Calculated properties

Formula, Symmetry, Theory, Result
BiIn₈Ca₂, "P4/mmm, No. 123", DFT-r2SCAN, imaginary part of the interband dielectric function at 3 eV 9.1; imaginary part of the interband dielectric function at 5 eV 3.1
SnY₄PSe₂, "P2/m, No. 10", r2SCAN+rVV10, imaginary part of the interband dielectric function at 0.5 eV 6.8; imaginary part of the interband dielectric function at 0.75 eV 5.2; imaginary part of the interband dielectric function at 1 eV 4.1; imaginary part of the interband dielectric function at 1.25 eV 6.5; imaginary part of the interband dielectric function at 1.5 eV 8.9; imaginary part of the interband dielectric function at 2 eV 7.8
Sc2Pd9Cu, P4/mmm, DFT-r2SCAN, imaginary part of the interband dielectric function at 0.5 eV 73; imaginary part of the interband dielectric function at 0.75 eV 40; imaginary part of the interband dielectric function at 1 eV 27; imaginary part of the interband dielectric function at 1.25 eV 23; imaginary part of the interband dielectric function at 1.5 eV 19; imaginary part of the interband dielectric function at 2 eV 20
ZnY₂Se, "R3̄m, No. 166", DFT-r2SCAN, imaginary part of the interband dielectric function at 0.5 eV 28; imaginary part of the interband dielectric function at 0.75 eV 27; imaginary part of the interband dielectric function at 1 eV 19; imaginary part of the interband dielectric function at 1.25 eV 11; imaginary part of the interband dielectric function at 1.5 eV 12; imaginary part of the interband dielectric function at 2 eV 11
AlGa₅Y, "P4/mmm, No. 123", DFT-r2SCAN, imaginary part of the interband dielectric function at 3 eV 13; imaginary part of the interband dielectric function at 5 eV 6.4
Zn₃AuPd₂, "P4/mmm, No. 123", DFT-r2SCAN, imaginary part of the interband dielectric function at 3 eV 6.0; imaginary part of the interband dielectric function at 5 eV 5.7
Sn₃Ga₄MgSr₂, "P4̄m2, No. 115", DFT-r2SCAN, imaginary part of the interband dielectric function at 0.5 eV 53; imaginary part of the interband dielectric function at 0.75 eV 37; imaginary part of the interband dielectric function at 1 eV 28; imaginary part of the interband dielectric function at 1.25 eV 29; imaginary part of the interband dielectric function at 1.5 eV 27; imaginary part of the interband dielectric function at 2 eV 23
SnFeSr₄O₈, "P4/mmm, No. 123", r2SCAN+U, imaginary part of the interband dielectric function at 0.5 eV 2.4; imaginary part of the interband dielectric function at 0.75 eV 1.7; imaginary part of the interband dielectric function at 1 eV 0.42; imaginary part of the interband dielectric function at 1.25 eV 0.25; imaginary part of the interband dielectric function at 1.5 eV 0.26; imaginary part of the interband dielectric function at 2 eV 0.89